Computed values

gas-phase reaction Pd(PF3)3 → Pd(PF3)2 + PF3
functional: ωB97M-V//PBE0-D3(BJ)
remark: not checked against measurements
Gibbs energy of reaction at 298 K and 1 bar: 41 kJ/mol
Gibbs energy of reaction at 500 K and 1 bar: 5 kJ/mol
Gibbs energy of reaction at 700 K and 1 bar: -32 kJ/mol

a free-standing (011) film of 8 cation layers cut from polar orthorhombic (Pca21) HfO2, polar axis c, 1×2 cell, with 1 × (F⁻ added on the positive face and O replaced by F on the negative face) per 74 Å² cell
functional: one-shot HSE06 on r²SCAN+rVV10 orbitals and geometries
remark: not checked against measurements; the bare film is only metastable
change in ionisation energy from the bare film (from the bulk band edge, mean of both faces): 1.12 eV

homogeneous gas-phase protolytic reaction between GeH2I2 and HI producing GeHI3 and H2
functional: ωB97X-D3(BJ)
Ge-H distance (reacting bond in the first reactant): 1.53 Å
Ge-H Mayer bond order (reacting bond in the first reactant): 0.93
Hirshfeld charge on the Ge in the first reactant: 0.26 e
H-I distance (reacting bond in the second reactant): 1.61 Å
H-I Mayer bond order (reacting bond in the second reactant): 0.99

C2 Si1 Ti3 (space group No. 194), Re_Ti defect, energetically preferred site among the inequivalent ones
functional: optB86b-vdW on r²SCAN geometries
remark: not checked against measurements
solution energy (against bulk Re and bulk Ti): 1.57 eV

amorphous SiO2 surface model (OH coverage = 4.1 nm⁻²), band of the O-H stretch of weakly hydrogen-bonded OH bonded to Si (2 modes per cell) at the reacting site before the step O-H* + O-MoOCl3* → (O)2MoOCl2* + HCl (earlier: MoOCl4 binds at O-H and loses Cl as HCl), 1.5 nm² surface cell
functional: DFT-PBEsol
remark: not checked against measurements; one small patch, and a learned potential made the glass; rough, from few k-points
infrared intensity (per cell, summed over both in-plane directions): 800 km/mol

aqueous-phase Ge–O bond scission in the cluster model Ge(GeH3)2(OH)–OGeH3 of native GeOx, etchant OH⁻, 3 additional explicit water molecules, 1 M etchant, associative mechanism
functional: PBE0-D3(BJ)/SMD//B3LYP-D4
remark: this method missed its lab check; the change with temperature is unreliable
log10 of the Eyring rate per bond in s⁻¹ (80 °C, 1 mol/L of etchant): 4.9

bare β-Ga2O3(010), ordered monolayer of the alcohol C18H38O (R-OH → RO* + H*, R = octadecyl, H* on a surface anion), 1.46 molecules/nm², 1 per cell
functional: r²SCAN+rVV10 on rev-vdW-DF2 geometries
remark: this kind of calculation missed its lab check; such changes were mostly too negative; includes a rearrangement of the surface
change in work function on coating (the step in the vacuum level, with no band bending): -0.10 eV

Rh (space group Fm-3m), cleavage through a sheet of Ag on Rh sites in the (111) plane, 4.0 Ag per nm² or 1 per 4 primitive cells of the plane, neutral cell, cut between atomic planes 2.19 Å apart
functional: r²SCAN+rVV10 on r²SCAN geometries
remark: the same calculation in r2SCAN missed its lab check; r2SCAN probably overstates the clean faces' magnetism
change in the relaxed work of separation per Ag atom (its segregation energy from the crystal to the new surface, negative if it embrittles): -1.03 eV
relative change in the relaxed work of separation (from the pure crystal's): -12.4 %

gas-phase dissociative electron attachment e⁻ + Nb(O)H(OiPr)2 → NbO(OiPr)2⁻ + H
functional: B2GP-PLYP-D3(BJ)//ωB97X-D3(BJ)
remark: not checked against measurements
thermochemical threshold energy at 0 K: 2.30 eV

reaction MoCp(CO)(NO)* → MoCp(NO)* + CO* on Mo(321)
functional: harmonic transition-state theory on r²SCAN+rVV10//rev-vdW-DF2
remark: the same calculation in rev-vdW-DF2 missed its lab check on barriers
log10 of the forward rate constant in s⁻¹ (200 °C): 5.8
log10 of the forward rate constant in s⁻¹ (300 °C): 7.1
log10 of the backward rate constant in s⁻¹ (300 °C, per site at unit coverages): 6.7

4H-SiC (space group P63mc), B on C's site next to Be on Si's site, 4H polytype, charge -2, spin 1/2, on the hexagonal site of Si and the quasi-cubic site of C, about Cs symmetry, nucleus: Si with 3 C at 1.89 to 1.91 Å and 1 B at 1.91 Å, 1.91 Å from the atom with the most spin
functional: r²SCAN on HSE06 geometries
remark: the isotropic part lacks core polarization
isotropic ²⁹Si hyperfine coupling a: 22.2 MHz
axial ²⁹Si hyperfine coupling b (A∥ = a + 2b): 1.27 MHz

tungstenite (WS2) (space group No. 194), Mo_W–H_i complex, 2H polytype, at the measured lattice, charge +1, Cs symmetry, local vibrational mode: the 5th highest of 5, mostly of atoms other than the defect's H, in a phonon gap
functional: DFT (r2SCAN)
share of the mode's kinetic energy (on a nearby Mo): 0.19
share of the mode's kinetic energy (on a W 1.85 Å from the defect's H, the highest in share of 3 such): 0.14
share of the mode's kinetic energy (on a W 1.85 Å from the defect's H, the 2nd highest in share of 3 such): 0.10
share of the mode's kinetic energy (on a W 1.85 Å from the defect's H, the 3rd highest in share of 3 such): 0.10
share of the mode's kinetic energy (on a nearby W, the higher in share of 2 such): 0.08
share of the mode's kinetic energy (on a nearby W, the lower in share of 2 such): 0.07

reaction of the OH⁻ anion with ScCl2(H2O)–OSc(OH)2(H2O) (model compound for Sc2O3) that cleaves the Sc–O linkage in water, 3 additional explicit water molecules, 1 M etchant, hydrolysis
functional: ωB97M-V/SMD//B3LYP-D4
remark: this method missed its lab check; the change with temperature is unreliable; the metal has fewer neighbors than in many solids, so may react far more easily than its film; the metal may hold too few waters; ωB97M-V's barriers on metals are below measured ones; forms with a further bridge, which can be much lower, were left out
Gibbs energy barrier at 80 °C (largest rise from the reactants or any minimum reached first): 55.8 kJ/mol
log10 of the Eyring rate per bond in s⁻¹ (80 °C, 1 mol/L of etchant): 4.6

amorphous In-Ga-Zn oxide (In:Ga:Zn = 1:2:1), O atom (bonded to 1 In, 1 Ga and 1 Zn; 3.09 Å from the defect) at an O vacancy holding one H (charge -1; as H on metal; the missing O was bonded to 2 In, 1 Ga and 1 Zn; nearest metals Zn at 1.9 Å, In at 2.3 Å, In at 2.3 Å, Ga at 2.5 Å and In at 3.4 Å)
functional: LAK on r²SCAN geometries
remark: such values missed their lab check; a learned potential made the glass; it may ionize in a larger cell; metals trap two of the electrons, and in HSE06 such forms are almost never as stable as charge +1
quadrupole coupling C_Q of ¹⁷O: 2.56 MHz

isolated slab with 8 metal-atom layers built from bulk P42/nmc Hf0.5Zr0.5O2 in the (100) orientation, bare slab biaxially strained by -3%, Hf and Zr on alternating cation planes, indices based on a 3.6 × 3.6 × 5.2 Å unit cell
functional: r²SCAN+rVV10
remark: not checked against measurements; the film left that phase as it relaxed, and what it became depends on the search
effective coordination number in cation layer 1 (counted from the surface, mean of both faces): 5.0
effective coordination number in cation layer 2 (counted from the surface, mean of both faces): 6.6
effective coordination number in cation layer 3 (counted from the surface, mean of both faces): 6.5
effective coordination number in cation layer 4 (counted from the surface, mean of both faces): 6.6

amorphous indium gallium oxide with an atomic In:Ga ratio of 1:2, O atom (bonded to 2 In and 1 Ga; 3.92 Å from the defect) at interstitial H (charge +1; as a hydroxyl; nearest metals Ga at 2.3 Å, Ga at 2.4 Å, In at 2.5 Å, Ga at 3.0 Å and In at 3.0 Å)
functional: DFT (r2SCAN)
remark: not checked against measurements; a learned potential made the glass; without the cell's charged background, about 0.2 eV higher per unit of positive charge; with the core hole its sign may differ
initial-state O 1s binding-energy shift (relative to its element's mean in the defect-free film): -0.42 eV
initial-state O 1s binding-energy shift (relative to the same atom without the defect): 0.06 eV

Al3 N4 Y1 (space group No. 8), Be_Y defect, ordered alloy, chemical potentials referenced to the elemental phases
functional: rev-vdW-DF2 with HSE06 band edges
remark: not checked against measurements
formation energy with Fermi level in mid gap: 0.57 eV
most stable charge with Fermi level in mid gap: -1 e

the reaction CH3OH* → CH3* + OH* on Ru(0001) precovered with 5.9 CH3 per nm², 1.02 nm² cell
functional: RPBE//rev-vdW-DF2
remark: the reactant is unbound in this method, so this means little
activation barrier from the adsorbed reactant: 1.44 eV

Zn4SeS3 (space group P-43m), Ag on Zn's site, an ordered alloy
functional: DD-RSH-CAM
remark: a charge may not be stable; a lower state may be missing; this method missed its lab check on levels
zero phonon line (electron capture at charge 0): 2.76 eV
relaxation energy (electron capture at charge 0): 0.28 eV
mean phonon energy (electron capture at charge 0): 31 meV
lower bound on the Huang Rhys factor (electron capture at charge 0): 9.2
classical barrier to nonradiative capture (electron capture at charge 0): 5.39 eV
emission peak if radiative (electron capture at charge 0): 2.47 eV

near-interface Si dangling bond backed by three Si, HfSiO4 on Si(001), 0.5 Å into the Si from interface 2, the lower (001) face of Si against HfSiO4, total charge 0, reaction: Si• + HCl → Si-Cl + H
functional: LC-ωPBE
remark: one path at one site in one model; the released atom ends up bonded, not free; not checked against measurements
reaction energy (final less initial state): -1.55 eV

C (space group No. 227), S_C defect, charge +1, spin 1/2, about C3v symmetry, nucleus: C with 3 C at 1.52 to 1.54 Å and 1 S at 1.69 Å, 1.69 Å from the atom with the most spin, mean of 3 alike
functional: hybrid DFT (HSE06)
isotropic ¹³C hyperfine coupling a: 54.7 MHz
axial ¹³C hyperfine coupling b (A∥ = a + 2b): 5.24 MHz
net spin on the atom (in its Voronoi cell): 0.053 electrons
net s spin on the atom (in its PAW sphere): 0.007 electrons
net p spin on the atom (in its PAW sphere): 0.019 electrons

aq. H2O2 oxidation of Ge(SiH3)(OH)F-SiH3 (Ge-Si bond, SiGe cluster model), 1 M etchant, +3 explicit H2O, multi-step oxidation
functional: ωB97M-V/SMD//B3LYP-D4
remark: this method missed its lab check; rough, as its top isn't a saddle; ωB97M-V's barriers for Ge and SiGe are far above those from measured etch rates
gas-phase electronic part of the Gibbs energy barrier at 25 °C: 7.0 kJ/mol
continuum solvation part of the Gibbs energy barrier at 25 °C: 17.8 kJ/mol
zero-point part of the Gibbs energy barrier at 25 °C: -2.9 kJ/mol
thermal enthalpy part of the Gibbs energy barrier at 25 °C: -1.3 kJ/mol
entropic (-TΔS) part of the Gibbs energy barrier at 25 °C: 53.3 kJ/mol

gaseous TaHF2, name: difluorohydridotantalum
functional: binary-encounter-Bethe (BEB) theory on G0W0 levels//ωB97X-D3(BJ)
remark: not checked against measurements; a ground state's spin is unsure
electron-impact ionization rate coefficient (Maxwellian electrons, kT = 2 eV): 3.7e-16 m³/s
electron-impact ionization rate coefficient (Maxwellian electrons, kT = 3 eV): 2.3e-15 m³/s
electron-impact ionization rate coefficient (Maxwellian electrons, kT = 5 eV): 1.2e-14 m³/s
electron-impact ionization rate coefficient (Maxwellian electrons, kT = 10 eV): 5.6e-14 m³/s

clean Ti(0001) single-crystal surface, ordered monolayer of the carboxylic acid C9H18O2 (R-COOH → RCOO* + ½ H2, R = octyl), 4.49 molecules/nm², 1 per cell
functional: BEEF-vdW on rev-vdW-DF2 geometries
remark: not checked against measurements; r2SCAN+rVV10's magnetism here may be an artefact; a carboxylate has bent over, and binds through its carbon too; without spin, though the layer may be magnetic
reaction energy per molecule (from the uncoated surface and the gas, negative if favourable): -4.79 eV

the reaction AlH2* → AlH* + H* on Al/Cu-terminated θ-CuAl2(101)
functional: optB88-vdW//rev-vdW-DF2
remark: the same calculation in rev-vdW-DF2 missed its lab check
activation barrier from the adsorbed reactant: 0.40 eV

polar orthorhombic (Pca21) Hf0.25Zr0.75O2 with Mg on 3.12% of the cation sites and compensating vacancies on 1.56% of the O sites, stress-free, single Zr24Hf7MgO63 special quasirandom structure, collective polarization reversal through the nonpolar tetragonal intermediate
functional: DFT-PBEsol
remark: not checked against measurements
switching barrier: 36.2 meV per formula unit
energy of the reversed state relative to the start, with the dopants left in place: 8.7 meV per formula unit
spontaneous polarization (half the charge switched along c): 50.1 μC/cm²

unpassivated (10-10) face of wurtzite ZnO, ordered monolayer of the carboxylic acid C13H23F3O2 (R-COOH → RCOO* + H*, R = 12,12,12-trifluorododecyl, H* on a surface anion), 3.98 molecules/nm², 2 per cell
functional: BEEF-vdW on rev-vdW-DF2 geometries
remark: this kind of calculation missed its lab check; such changes were mostly too negative
change in work function on coating (the step in the vacuum level, with no band bending): 0.76 eV

HF* → F* + H* step on Si-terminated Mo3Si(110) carrying a preadsorbed fluorine density of 17.7 per nm², supercell area of 1.35 nm²
functional: rev-vdW-DF2
remark: this method missed its lab check on clean surfaces' barriers; the barrier may be too high, as the path starts above the reactants' lowest state; the surface itself rearranges; the layer rearranges into a higher form than its reference, and a lower one may exist
energy of the transition state relative to the gas-phase reactant: 1.81 eV
energy of the transition state less that on the clean surface, both relative to the gas: 1.69 eV

the reaction AlFI* → AlI* + F* on Al-terminated Ni2Al3(10-11)
functional: r²SCAN+rVV10//rev-vdW-DF2
remark: this method puts whole depositions too far uphill
reaction energy (each species adsorbed separately): -0.42 eV

a-InGaZnO (In:Ga:Zn = 1:3:6), O atom (bonded to 3 Ga; 2.84 Å from the defect) at an O vacancy holding one H (charge +1; as H on metal; the missing O was bonded to 1 Ga and 3 Zn; nearest metals Ga at 1.8 Å, Zn at 2.0 Å, Zn at 2.3 Å, Zn at 2.8 Å and Ga at 3.4 Å)
functional: DFT (r2SCAN)
remark: not checked against measurements; a learned potential made the glass; without the cell's charged background, about 0.2 eV higher per unit of positive charge; with the core hole its sign may differ
initial-state O 1s binding-energy shift (relative to its element's mean in the defect-free film): 0.43 eV
initial-state O 1s binding-energy shift (relative to the same atom without the defect): -0.09 eV

amorphous InGaZnO4, reaction Zn-O + NH3 → Zn-NH2 + H-O of one molecule with one Zn-O bond, at one 2.01 Å bond picked as typical, with the attacked Zn bonded to 4 O, and the leaving O to 2 Zn and 2 In at angles of 107°, 118° and 127° to the bond
functional: PBE0-D3(BJ) on r²SCAN+rVV10 geometries
remark: the same calculation in r2SCAN+rVV10 missed its lab check on reaction energies; a learned potential made the glass; other bonds change too; the search is unsure in glasses with a metal; the molecule falls apart with next to no barrier
reaction energy (from the free gas and the empty glass, negative if favourable): 1.38 eV

NH3(ads) → NH2(ads) + H(ads) on Ir(111) at a CO precoverage of 7.8 nm⁻², supercell area of 1.03 nm²
functional: optB88-vdW//rev-vdW-DF2
remark: the same calculation in rev-vdW-DF2 missed its lab check on clean surfaces' barriers; the layer rearranges into a higher form than its reference, and a lower one may exist
activation barrier from the adsorbed reactant: 1.42 eV
reverse activation barrier from the separately adsorbed products: 0.99 eV
energy of the transition state relative to the gas-phase reactant: 0.51 eV
energy of the transition state less that on the clean surface, both relative to the gas: 0.46 eV